* BaCrO4 (barium chromate(VI)) (Pnma), (100) facet, thickness t = 13.5 Å: rev-vdW-DF2 ionization potential 5.73 eV
* CaZrGe2O7 (C2): DFT (PBEsol) (remark: doubtful: two programs disagree under PBEsol) calculated VBM–CBM gap 3.96 eV
* Al1 Ba1 Si2 Zn1 (I-4m2), (100) facet, thickness t = 8.9 Å: HSE06 hybrid DFT calculated VBM–CBM gap 0.00 eV
* Al5 Ir6 Zr1 (Cmmm), (010) facet, thickness t = 6.3 Å: SCAN+rVV10 workfunction 5.21 eV
* rock-salt sodium hydride, (001) facet, thickness t = 11.9 Å: r2SCAN+D3(BJ) E_vac − E_CBM 0.58 eV
* Au5 Pd7 (C2/m), (100) facet, thickness t = 6.4 Å: r2SCAN meta-GGA (remark: doubtful: the average over energy may be far from the value at the Fermi level itself, and can even change the other way) electronic density of states near the Fermi level (within about 0.2 eV) 1.351 states/eV per atom
* Al2 Cu3 Zn1 (Imma), neutral Zn on the Cu site (Zn_{Cu}) (14-fold site), calculated in a cell of 24 atoms: r2SCAN meta-GGA average outward displacement of the defect's nearest neighbors 0.018 angstrom, largest host-atom relaxation distance 0.097 angstrom
* Fe2 Mn1 Ni2 Pd1, slab cut parallel to the (110) plane, with a thickness of about 7 Å, orientation given in the ordered crystal's own axes: DFT (PBEsol) electronic density of states near the Fermi level (within about 0.2 eV) 0.929 states/eV per atom, spin polarization near the Fermi level -58.00 %, maximum spin magnetic moment on a single atom 3.875 μB
* Ag4 Au1, slab cut parallel to the (110) plane, t_film ≈ 9 Å, surface ∥ parent {210}_cubic, outermost Ag → Cu: DFT (PBEsol) (remark: doubtful) workfunction 4.50 eV
* SrPd2In (P63/mmc), (10-10) surface, 4.0 Å film: r2SCAN meta-GGA (remark: doubtful) electronic density of states near the Fermi level (within about 0.2 eV) 0.524 states/eV per atom
* Bi1 Y1 Zr1 (P4/nmm), (100) facet, thickness t = 10.8 Å: DFT (PBEsol) electronic density of states near the Fermi level (within about 0.2 eV) 1.056 states/eV per atom
* Al4 As1 Ga3 P6 (Cm), In incorporated on the Ga sublattice (In_{Ga}) (site 1 of 3), substitution level 1/9: r2SCAN+rVV10 calculated largest energy gap near the Fermi level 1.780 eV, calculated energy gap between occupied and unoccupied states 1.780 eV
* Al1 Co2 (I4/mcm): r2SCAN meta-GGA net spin moment 0.96 Bohr magnetons per atom
* Bi3 Ni1 (Pnma), (010) facet, thickness t = 4.1 Å: DFT-LDA workfunction 4.12 eV
* As2 Ba1 Cu4 (R-3m), neutral Cu vacancy (V_{Cu}) (13-fold site), calculated in a cell of 28 atoms: DFT (PBEsol) average outward displacement of the defect's nearest neighbors -0.048 angstrom, largest host-atom relaxation distance 0.139 angstrom
* Al4 Fe1 Ge2 Sc2 (I4/mmm), (100) facet, thickness t = 6.0 Å: PET-OMat-S (machine-learned potential) surface formation energy 1.37 J/m^2
* Ag2 Al1 (P-62m): HSE06 hybrid DFT electronic density of states near the Fermi level (within about 0.4 eV) 0.234 states/eV per atom
* Ge3 Si1 (R3m), Pb incorporated on the Ge sublattice (Pb_{Ge}) (site 4 of 12), substitution level 1/36: HSE06 hybrid DFT calculated largest energy gap near the Fermi level 0.956 eV, calculated energy gap between occupied and unoccupied states 0.956 eV
* Co2 Cr1 Ni9 (P4/mmm): DFT (PBEsol) lattice parameter along the a axis 3.469 angstrom, cell length c 10.45 angstrom
* hafnon (hafnium orthosilicate): TASK calculated largest energy gap near the Fermi level 6.939 eV, calculated energy gap between occupied and unoccupied states 6.939 eV; vs experiment: HfSiO4 (amorphous): band gap 6.0 eV
* Bi1 La2 Sb1 Zr2 (Fmm2): HSE06 hybrid DFT electronic density of states near the Fermi level (within about 0.4 eV) 0.979 states/eV per atom
* Ag2 Ge1 Hg1 S1 Te3 (Cm), Se incorporated on the S sublattice (Se_{S}), substitution level 1/4: GW (G0W0 from r2SCAN) calculated largest energy gap near the Fermi level 0.482 eV, calculated energy gap between occupied and unoccupied states 0.482 eV
* Rh4Pt5Zn (P4/mmm), (101) surface, 5.4 Å film: r2SCAN meta-GGA workfunction 5.13 eV
* Ba4 Ir1 Sr5 (I4/mmm), neutral Ir interstitial (Ir_{i}), calculated in a cell of 30 atoms: r2SCAN meta-GGA electronic density of states near the Fermi level (within about 0.4 eV) 1.014 states/eV per atom